| Compound | System | Functional | Remark | Result |
|---|---|---|---|---|
| O vacancy near the interface of m-HfO2(001) on a-SiO2 | 6.0 Å into the amorphous SiO2 from interface 1, total charge 0, reaction: Si-Si + HCl → Si-Cl + H-Si | r2SCAN | one path at one site in one model; not checked against measurements | energy of the transition state relative to the neutral site alone and HCl in the gas 1.41 eV; energy of the final state relative to the neutral site alone and HCl in the gas -0.50 eV |
| O vacancy close to the Ge(001)/GeO2 interface | 0.6 Å into the amorphous GeO2 from interface 1, total charge 0, reaction: among the atoms of Ge-Ge + HCl, a step that breaks Ge-Ge and O-H and forms Ge-Cl, Ge-O, Ge-H and Ge-O | RPBE | one path at one site in one model; a more direct path may be much lower; may include a change elsewhere in the stack; not checked against measurements | energy of the transition state relative to the neutral site alone and HCl in the gas 1.91 eV |